Calculated properties

According to HSE, Ta$_{4}$IrCo (space group No. 124) (remark: doubtful: it includes the strain energy of another functional's geometry) has a formation energy from the elements of -0.28 eV per atom. According to HSE, the (100) facet of BaAg$_{2}$Zn$_{2}$ (space group No. 139) (thickness t = 7.1 Å) (remark: doubtful: it includes the strain energy of another functional's geometry) has a specific surface energy of 0.61 J/m². At the HSE level, the (11-20) surface of GaAl2BP4 (space group P3m1) (9.2 Å film) shows a calculated VBM–CBM gap of 1.86 eV. According to HISS, Sr substituting for La (3-fold site) in La7Pt2Te2 (space group Imm2) (1 in 21) has a density of states within about 0.4 eV of the Fermi energy of 0.745 states/eV per atom. At the r²SCAN level, Ca-site Co in scheelite-type CaMoO$_{4}$ (space group No. 88) (x_Co = 25%) shows a total magnetization of the cell of 3 μB and a largest local magnetic moment (spin contribution) of 2.641 μB. According to HSE, a neutral Zr vacancy (12-fold site) in Sc3ZrO (space group Cm) (30-atom cell, from the pure elements) (remark: doubtful: it includes the strain energy of another functional's geometry) has a formation enthalpy of 2.08 eV. According to r²SCAN+D3(BJ)-ATM, the (100) facet of BaGa$_{2}$Ge$_{2}$ (space group No. 139) (thickness t = 4.5 Å) has a work function Φ of 3.54 eV. At the HSE level, a neutral Fe vacancy in quadruple perovskite LaFe$_{4}$Cu$_{3}$O$_{12}$ (supercell size: 40 atoms) (remark: doubtful) shows a total magnetization of the cell of 20.35 μB and a largest local magnetic moment (spin contribution) of 4.104 μB. According to GGA-PBEsol, the (110) facet of CsCl-type KF (thickness t = 9.0 Å) has a valence band maximum below the vacuum level of 5.47 eV. Experiment gives KF (Fm-3m) an ionisation energy of 10.44 eV (photoelectric threshold). At the vdW-DF-cx level, the (010) facet of AgCuNiSn (space group No. 40) (thickness t = 4.5 Å) shows a work function Φ of 4.56 eV. According to r²SCAN+D4, a neutral H interstitial in MgCd3Zn2O6 (space group Cm) (24-atom cell, from the pure elements) has a formation enthalpy of 0.33 eV. According to r²SCAN, a neutral Mn vacancy in BaMg$_{2}$MnSe$_{4}$ (space group No. 11) (supercell size: 32 atoms) (remark: doubtful: the moment doesn't fit the electron count, so bands are partly filled on this k-mesh) has a total magnetization of the cell of 4.255 μB and a largest local magnetic moment (spin contribution) of 4.025 μB.